DFT results

According to MACE-MPA-0 (machine-learned potential), NbW₅Ta (space group Fmm2) (remark: without LO-TO splitting) has a highest-frequency Γ mode without LO–TO splitting of 221 cm^-1.

According to HISS, Au₆La₂Si (space group P3̄m1) (remark: without LO-TO splitting) has a highest-frequency Γ mode without LO–TO splitting of 215 cm^-1.

According to MACE-MPA-0 (machine-learned potential), Ni4Cd3Al (space group I4/mmm) (remark: without LO-TO splitting) has a highest-frequency Γ mode without LO–TO splitting of 246 cm^-1.

According to PET-OMAD-S (machine-learned potential), InMoN2 (space group R-3m) (remark: without LO-TO splitting) has a highest-frequency Γ mode without LO–TO splitting of 526 cm^-1.

According to SevenNet-0 (machine-learned potential), GaAlCu₄O₇ (space group P6₃/mmc) (remark: without LO-TO splitting) has a highest-frequency Γ mode without LO–TO splitting of 671 cm^-1.

At the DFT (PBEsol) level, Al₄GaBP₆ (space group P3m1) (remark: without LO-TO splitting) shows a highest-frequency Γ mode without LO–TO splitting of 717 cm^-1.

At the r2SCAN meta-GGA level, GaFeMn (space group Pnma) (remark: without LO-TO splitting) shows a highest-frequency Γ mode without LO–TO splitting of 288 cm^-1.

At the DFT (PBEsol) level, Fe₂NbCa₃S₉ (space group P3̄m1) (remark: without LO-TO splitting) shows a highest-frequency Γ mode without LO–TO splitting of 437 cm^-1.